First-principles data

- GaN, Fe<sub>Ga</sub>–Li<sub>Ga</sub> complex, charge -2, spin 5/2, about Cs symmetry, nucleus: Ga with 4 N at 1.93 to 1.96 Å, 3.18 Å from the atom with the most spin, mean of 2 alike: HSE06 hybrid DFT ⁶⁹Ga quadrupolar coupling constant C<sub>Q</sub> -6.50 MHz, electric field gradient asymmetry parameter 0.77, atomic spin population (Voronoi partitioning) 0.008 electrons, N<sub>s</sub>↑ − N<sub>s</sub>↓ in the atom's PAW sphere 0.002 electrons, net p-electron spin within the atom's projector augmented-wave sphere 0.004 electrons, N<sub>d</sub>↑ − N<sub>d</sub>↓ in the atom's PAW sphere 0.003 electrons
- monoclinic Ga<sub>2</sub>O<sub>3</sub>, Ca<sub>Ga</sub>–Zn<sub>Ga</sub> complex, charge -1, spin 1/2, on the Ga site with 4 O at a mean 1.84 Å and the Ga site with 6 O at a mean 2.00 Å, about C1 symmetry, nucleus: Ga with 4 O at 1.83 to 1.87 Å, 3.38 Å from the atom with the most spin: PBEsol on HSE06 geometries ⁶⁹Ga quadrupolar coupling constant C<sub>Q</sub> -17.5 MHz, atomic spin population (Voronoi partitioning) -0.001 electrons